First-principles data

HSE03 predicts that TaMnGe in P-62m has an electronic DOS in a window of about ±0.4 eV centered on the Fermi energy of 0.394 states/eV per atom, a spin polarization near the Fermi level of 25.06 % and a maximum spin magnetic moment on a single atom of 3.512 Bohr magnetons.
SCAN+rVV10 gives Cu3AsS4 in P-43m an electronic DOS in a window of about ±0.4 eV centered on the Fermi energy of 0.359 states/eV per atom.
HISS gives a neutral missing Fe atom (next to 7 Co and 1 Fe) in Fe3Co4 in R-3m (supercell of 28 atoms) an electronic DOS in a window of about ±0.4 eV centered on the Fermi energy of 0.168 states/eV per atom, a spin polarization near the Fermi level of 8.80 %, a total spin magnetic moment of the cell of 63.38 Bohr magnetons and a maximum spin magnetic moment on a single atom of 3.347 Bohr magnetons.
r²SCAN predicts that Zr6NbC7 in R-3m has an electronic DOS in a window of about ±0.4 eV centered on the Fermi energy of 0.196 states/eV per atom.
r²SCAN gives a neutral missing Sb atom (9-fold site) in Zr2GaSb3 in P-4m2 (supercell of 24 atoms) an electronic DOS in a window of about ±0.4 eV centered on the Fermi energy of 0.437 states/eV per atom.
SG4 predicts that Pt5Pd in P4/mmm has an electronic DOS in a window of about ±0.4 eV centered on the Fermi energy of 1.615 states/eV per atom.
rMS-RPBEl gives MoCo3Si2Ge2 in P1 an electronic DOS in a window of about ±0.4 eV centered on the Fermi energy of 0.741 states/eV per atom.
HSE12s predicts that a neutral missing Ca atom in CaMgSc2Zn4 in R-3m (supercell of 32 atoms) has an electronic DOS in a window of about ±0.4 eV centered on the Fermi energy of 0.472 states/eV per atom.
GGA-PBEsol gives La2NiCuGe2 in P-6m2 an electronic DOS in a window of about ±0.4 eV centered on the Fermi energy of 0.740 states/eV per atom.
HSE gives MnP-type NiSi an electronic DOS in a window of about ±0.4 eV centered on the Fermi energy of 0.204 states/eV per atom, a G_VRH of 53.16 GPa, a polycrystalline Young's modulus (Hill) of 144.2 GPa, a νH of 0.356, a polycrystalline longitudinal sound velocity of 6.243 km s⁻¹ and a transverse sound velocity vt of the polycrystalline aggregate of 2.951 km s⁻¹. When NiSi (Pnma) is measured, the Young's modulus is 132 GPa (average for polycrystalline thin film).
GGA-PBEsol gives Sc2TiSnN in P4/mmm an electronic DOS in a window of about ±0.4 eV centered on the Fermi energy of 0.794 states/eV per atom, a G_VRH of 75.19 GPa, a polycrystalline Young's modulus (Hill) of 189.2 GPa, an elastic constant C11 of 220.3 GPa, an elastic constant C12 of 61.00 GPa and an elastic constant C13 of 86.29 GPa.
HSE gives a neutral Ti interstitial in Ti3GaC in Cmmm (30-atom cell) (remark: doubtful: the average over energy may be far from the value at the Fermi level itself, and can even change the other way) an electronic DOS in a window of about ±0.4 eV centered on the Fermi energy of 0.439 states/eV per atom.
SOGGA gives Yb2InGe2 in P4/mbm an electronic DOS in a window of about ±0.4 eV centered on the Fermi energy of 0.446 states/eV per atom.
SG4 gives Y substituting for Ba in BaMg2AuAg in I4mm (1 in 5) an electronic DOS in a window of about ±0.4 eV centered on the Fermi energy of 0.543 states/eV per atom.
r²SCAN+SOC gives B substituting for P in ScZr2P in Cmcm (1 in 6) an electronic DOS in a window of about ±0.4 eV centered on the Fermi energy of 0.800 states/eV per atom.
DFT-LDA predicts that a neutral missing In atom in Pt6AgIn in P4/mmm (supercell of 32 atoms) has an electronic DOS in a window of about ±0.4 eV centered on the Fermi energy of 0.874 states/eV per atom.
GGA-PBEsol predicts that HfCo8 in I4/mmm has an electronic DOS in a window of about ±0.4 eV centered on the Fermi energy of 1.082 states/eV per atom, a spin polarization near the Fermi level of -57.75 % and a maximum spin magnetic moment on a single atom of 1.466 Bohr magnetons.
optB86b-vdW predicts that Rh4SiP in R-3m has an electronic DOS in a window of about ±0.4 eV centered on the Fermi energy of 0.563 states/eV per atom.
HISS predicts that a Ru dopant on an Al site in B20 PtAl in P213 (1/16 substitution) has an electronic DOS in a window of about ±0.4 eV centered on the Fermi energy of 0.238 states/eV per atom.
r²SCAN predicts that an Ag dopant on a Pb site (site 1 of 2) in Pb2ZrNbO6 in R3m (1/8 substitution) has an electronic DOS in a window of about ±0.4 eV centered on the Fermi energy of 0.295 states/eV per atom.
r²SCAN+SOC gives a neutral V vacancy in Ta5VC3 in P3m1 (36-atom cell) an electronic DOS in a window of about ±0.4 eV centered on the Fermi energy of 0.330 states/eV per atom.
DFT-LDA predicts that SrIrSi in P4/nmm has an electronic DOS in a window of about ±0.4 eV centered on the Fermi energy of 0.491 states/eV per atom.
GGA-PBEsol gives a neutral interstitial O atom in Ta2VW3 in P4/mmm (supercell of 24 atoms) an electronic DOS in a window of about ±0.4 eV centered on the Fermi energy of 0.602 states/eV per atom.
GGA-PBEsol gives a Cd dopant on a Zn site in ordered Mg2.5Zn0.5Ag in Pbam (1/4 substitution) an electronic DOS in a window of about ±0.4 eV centered on the Fermi energy of 0.298 states/eV per atom.
DFT-LDA gives a neutral missing Sn atom (13-fold site) in AgSn5 in Fmmm (supercell of 24 atoms) an electronic DOS in a window of about ±0.4 eV centered on the Fermi energy of 0.452 states/eV per atom.
r²SCAN+rVV10 predicts that a neutral missing Ta atom in TaNi7As2 in I4/mmm (supercell of 50 atoms) has an electronic DOS in a window of about ±0.4 eV centered on the Fermi energy of 0.468 states/eV per atom.
optB88-vdW gives Pt substituting for Rh in La2RhZn3 in Pmm2 (1 in 4) an electronic DOS in a window of about ±0.4 eV centered on the Fermi energy of 0.742 states/eV per atom.
HSE gives a neutral Sb vacancy in Ti5TaSb2 in P-4m2 (32-atom cell) an electronic DOS in a window of about ±0.4 eV centered on the Fermi energy of 0.869 states/eV per atom.
GGA-PBEsol predicts that rock-salt ZrN in Fm-3m has an electronic DOS in a window of about ±0.4 eV centered on the Fermi energy of 0.313 states/eV per atom.
r²SCAN gives a Sn dopant on a Ga site (12-fold site) in Zr3IrGa5 in P31m (1/15 substitution) an electronic DOS in a window of about ±0.4 eV centered on the Fermi energy of 0.457 states/eV per atom.
r²SCAN gives a Cr dopant on a vanadium site (site 2 of 2) in V4InC2As in P-6m2 (1/16 substitution) an electronic DOS in a window of about ±0.4 eV centered on the Fermi energy of 0.626 states/eV per atom.
GAM predicts that a neutral missing Ru atom in YMnRuC2 in I-4m2 (supercell of 25 atoms) has an electronic DOS in a window of about ±0.4 eV centered on the Fermi energy of 0.552 states/eV per atom, a spin polarization near the Fermi level of -21.27 % and a maximum spin magnetic moment on a single atom of 1.411 Bohr magnetons.